Computed values

Formula; Symmetry; System; Method; Remark; Formation energy E_f [eV]
orthorhombic WNb₁₁; Immm; neutral missing Nb atom (site 3 of 5), 36-atom simulation cell, Nb-rich chemical potentials; DFT-PBEsol; -; 3.42
Ga8P7As; Cm; neutral P vacancy (site 7 of 7), 32-atom cell, from the pure elements; DFT-HSE06; doubtful: it includes the strain energy of another functional's geometry; 3.82
orthorhombic CoIr₂Mo; Cmcm; neutral missing Co atom, supercell size: 32 atoms, reference: pure elements; r2SCAN+rVV10; doubtful: it includes the strain energy of another functional's geometry; 1.90
rhombohedral Ge₄S₂SeTe; R3m; neutral Se-on-Te antisite, supercell size: 32 atoms, reference: pure elements; SCAN+rVV10; doubtful: it includes the strain energy of another functional's geometry; -0.36
trigonal PbCa₂I₆; P-31m; neutral missing I atom, supercell size: 27 atoms, reference: pure elements; rVV10; -; 3.41
tetragonal Al₅PdY; P4/mmm; neutral missing Pd atom, supercell size: 28 atoms, reference: pure elements; DFT (LDA); doubtful: it includes the strain energy of another functional's geometry; 3.37
orthorhombic RhIr₂W; Amm2; neutral missing Ir atom (site 3 of 3), supercell size: 32 atoms, reference: pure elements; DFT-HSE06; doubtful: it includes the strain energy of another functional's geometry; 3.04
monoclinic AlGa₃As₂Sb₂; C2; neutral Ga-on-Al antisite, supercell size: 32 atoms, reference: pure elements; DFT-PBEsol; -; 0.10